## HgSnBi2 (space group Pm-3m)
PET-OMat-S (machine-learned potential) results
mean atomic volume: 29.6 Å^3/atom

## Sr3RuO6 (space group C2/m), -1.5% uniaxial strain along [100], other dimensions held
WC results
net magnetic moment μ: 0.20 μ_B/atom

## KAuS2 (space group Cmcm)
HSE06 hybrid DFT results
calculated VBM–CBM gap: 1.91 eV

## Te₂O₂SeS (space group Pm), (001) biaxial strain, ε = -1%
HSE06+D3 results
distance from S to its farthest first-shell neighbor: 2.480 Å

## BaSn₂ intermetallic (space group P6/mmm)
rev-vdW-DF2 results
formation energy: -0.55 eV/atom

## IrPTe (space group P2₁/c)
DFT-LDA results
calculated VBM–CBM gap: 0.56 eV

## Ag2Sc2Te3Se (space group Pc)
GGA-PBEsol results
calculated minimum vertical band gap: 1.603 eV

## LiAgCu₄Ga₂S₈ (space group Amm2), (010) biaxial strain, ε = +2%
r2SCAN meta-GGA results
calculated VBM–CBM gap: 0.00 eV

## CH₇N₇O₄ (space group Pc)
HSE06+D3 results
calculated minimum vertical band gap: 3.940 eV

## Sr₂BiNbO₆ (strontium bismuth niobium oxide) (space group C2/m)
SevenNet-0 (machine-learned potential) results
mean atomic volume: 15.2 Å^3/atom

## Li₃AgI₄ (lithium silver iodide) (space group Amm2)
MACE-MPA-0 (machine-learned potential) results
mean atomic volume: 34.7 Å^3/atom

## MnB₂ (manganese diboride) (space group P6/mmm), uniaxial strain ∥ [0001]: +1.2%
r2SCAN meta-GGA results
calculated VBM–CBM gap: 0.00 eV
measured: unstrained MnB2 (P6/mmm): band gap = 0 eV (a metal, no gap)

## Cu₂TeBr₆ (space group R3̄)
r2SCAN+D3(BJ) results
average electron effective mass: 0.62 m0

## RhPd₃Cu₄ intermetallic (space group I4/mmm)
GGA-PBEsol results
calculated VBM–CBM gap: 0.00 eV

## C₆H₁₆Al₂Cl₄N₂ (space group P1̄), uniaxial strain ∥ [010]: -0.5%
HSE06+D3 results
mean atomic volume: 11.4 Å^3/atom

## RbLiSiF₆ (space group P312)
GGA-PBEsol results
average electron effective mass: 0.62 m0

## Sr₄Zn intermetallic (space group I4/mmm), (100) biaxial strain, ε = +2.4%
r2SCAN meta-GGA results
calculated VBM–CBM gap: 0.00 eV

## TiCoPtAl intermetallic (space group F4̄3m), uniaxial strain ∥ [001]: +2.4%
GGA-PBEsol results
calculated VBM–CBM gap: 0.00 eV

## C₁₂H₁₂S₄ (space group P2₁/c), at 2 gigapascals
r2SCAN+D4 results
reciprocal of the direction-averaged inverse hole effective mass: 0.704 m0

## TlFeSe₂ (thallium iron selenide) (space group C2/m), uniaxial strain ∥ [010]: -1%
vdW-DF results
remark: not the ground state; doubtful
density of states within about 0.2 eV of the Fermi energy: 0.678 states/eV per atom

## PuGe₃ (plutonium germanide) (space group Pm3̄m)
GGA-PBEsol results
remark: not the ground state
net magnetic moment μ: 1.21 μ_B/atom

## TiAg₅ intermetallic (space group Cmmm)
r2SCAN+rVV10 results
remark: doubtful: it includes the strain energy of another functional's geometry
formation energy: 0.10 eV/atom

## WPt₄Cu₃ intermetallic (space group I4/mmm)
GGA-PBEsol results
density of states within about 0.2 eV of the Fermi energy: 0.529 states/eV per atom

## ordered Cs₀.₅K₀.₅IO₃ (space group Pm)
DD-RSH-CAM results
calculated VBM–CBM gap: 5.74 eV

## Ag₂AlBO₄ (space group I4̄)
PBEsol+D3(BJ) results
remark: doubtful: it includes the strain energy of another functional's geometry
formation energy: -1.71 eV/atom

## VOF (vanadium(III) oxyfluoride) (space group P4₁2₁2)
HSE03 results
net magnetic moment μ: 0.67 μ_B/atom

## In₂Al₇ intermetallic (space group P3̄1m)
SevenNet-0 (machine-learned potential) results
second-order elastic constant C44: 4.11 GPa
Poisson's ratio (Voigt–Reuss–Hill average): 0.475
longitudinal wave velocity of the polycrystalline aggregate: 3.743 km/s
transverse acoustic velocity vT in polycrystalline form: 0.816 km/s
elastic Debye temperature θD: 104.0 K

## Mn₂Zr₃SiSn₃ (space group P6₃/mcm)
GGA-PBE results
unit-cell edge length a: 8.492 Å
c: 5.707 Å

## Nb₂CrFe₃ intermetallic (space group P6₃/mmc)
GGA-PBEsol results
density of states within about 0.4 eV of the Fermi energy: 1.354 states/eV per atom
spin polarization near the Fermi level: -11.36 %
G_VRH: 99.71 GPa
Young's modulus (Voigt–Reuss–Hill average): 263.7 GPa
second-order elastic constant C11: 401.5 GPa
second-order elastic constant C12: 190.1 GPa

## KBaBi intermetallic (space group P6̄2m)
MS2 results
formation energy: -0.70 eV/atom

## ordered Sn₂Ge₂H₃Cl₅ (space group P1̄)
rVV10 results
lowest Γ-point phonon frequency excluding acoustic modes (imaginary reported as negative): 26.29 cm⁻¹

## PbSn₂ZnTe₄ (lead tin zinc telluride) (space group P4mm), at 4 gigapascals
optB88-vdW results
calculated VBM–CBM gap: 0.00 eV